Crystal	System	Functional	Remark	Final-state energy with products adsorbed, relative to reactants at infinite separation [eV]
amorphous HfO2 with 6.7 OH per nm²	reaction AlMe2(OiPr) → AlMe(OiPr)* + Me* (AlMe2(OiPr) = isopropoxodimethylaluminium), 1.19 nm² cell	r²SCAN+rVV10	not checked against measurements; one patch of a glass that a learned potential made	-2.30